crystal; space group; case; theory; remark; result
VOBr⁺ formation from gas-phase VOBr2 (e⁻ + VOBr2 → VOBr⁺ + Br + 2e⁻); -; -; PBE0-D3(BJ)//ωB97X-D3(BJ); not checked against measurements; 0 K thermochemical threshold energy 12.08 eV
ferroelectric LiTaO3; R3c; Sb on Li's site; r²SCAN with HSE06 band edges; such peaks were too low in GaN; emission peak energy for radiative hole capture in charge state +2 1.62 eV
Si(100)-(2×1), with one OH and one H on each dimer, and every OH on the same side of the row; -; reaction O-H* + MoO2Cl2 → O-MoO2Cl* + HCl (first ligand exchange), 1.18 nm² cell; transition-state theory on r²SCAN+rVV10; this method missed its lab check on barriers; "log10(rate/s⁻¹) per free site from the gas at 1 Torr, 100 °C 4.0; log10(rate/s⁻¹) per free site from the gas at 1 Torr, 200 °C 3.2; log10(rate/s⁻¹) per free site from the gas at 1 Torr, 300 °C 2.6; log10(rate/s⁻¹) per free site from the gas at 1 Torr, 400 °C 2.3; lg(k/s⁻¹), adsorbed state → TS, at 100 °C 5.1; lg(k/s⁻¹), adsorbed state → TS, at 200 °C 6.7"
a 5-layer stack of WS2 in AbA CaC AbA BcB CbC stacking; -; sites lettered from the bottom, anions in capitals; r²SCAN+rVV10; -; a (constrained to the monolayer lattice constant aML) 3.173 Å
an isolated pair of neutral V and Tl atoms; -; lowest electronic state found, classical scattering by the repulsive part of the potential, by centre-of-mass energy; scalar-relativistic LDA; not checked against measurements; "momentum-transfer cross section at 100 eV 4.73 Å²; momentum-transfer cross section at 300 eV 2.92 Å²; momentum-transfer cross section at 1000 eV 1.61 Å²; momentum-transfer cross section at 3000 eV 0.871 Å²"
O interstitial in a TaN(001)/amorphous HfO2/TaN(001) stack with 4.8 additional O per nm²; -; at interface 1, 2.2 Å away from the last atomic plane of the electrode, 8.0×10¹³ cm⁻²; DFT (r2SCAN); one site in one model; "Bader electron transfer from the defect to the electrode -1.06; closest-neighbor bond length of the O atom, to Ta 1.99 Å; Bader charge of the O atom -1.25 e"
amorphous InGaZnO4 (cooled at 3 K/ps); -; "Ga atom (bonded to 4 O; 2.89 Å from the defect) at an O vacancy holding two H (charge +2; as one H on metal and a hydroxyl; the missing O was bonded to 3 Ga; nearest metals Ga at 1.6 Å, Ga at 2.1 Å, Ga at 2.7 Å, Ga at 2.9 Å and In at 3.4 Å)"; LAK on r²SCAN geometries; "such values missed their lab check; a learned potential made the glass; includes a lasting rearrangement of the glass"; ⁷¹Ga QCC (C_Q) 17.3 MHz
the aqueous equilibrium [GeCl3(OH)2]⁻ + Cl⁻ + H⁺ ⇌ [GeCl4(OH)(H2O)]⁻; -; -; ωB97M-V/SMD//B3LYP-D4 with 12 explicit outer waters; not checked against measurements, and ωB97M-V/SMD's mean absolute error on binding constants is 1.8 log units; "log K at 25 °C -3.9; standard reaction Gibbs energy at 25 °C 22.1 kJ/mol"